Formula, Case, Method, Remark, Result
protonolysis reaction SiF(OH)3(g) + H2O(g) → Si(OH)4(g) + HF(g), -, PBE0-D3(BJ)//ωB97X-D3(BJ), the same calculation in ωB97M-V missed its lab check on activation energies, activation enthalpy at 298 K relative to the separated reactants on the singlet surface 88.1 kJ/mol
alpha-quartz GeO2, "defect pair of hafnium substituting for germanium and a hydrogen interstitial defect, charge 0, spin 1/2, about C1 symmetry, nucleus: H with 1 O at 0.98 Å, part of the defect, 2.73 Å from the atom with the most spin", DD-PBE0 on HSE06 geometries, this charge is never the stable one, A_iso(¹H) 16.3 MHz; axial component b of the ¹H hyperfine tensor (with A∥ = a + 2b) 8.50 MHz; spin density integrated over the atom's Voronoi cell 0.016 electrons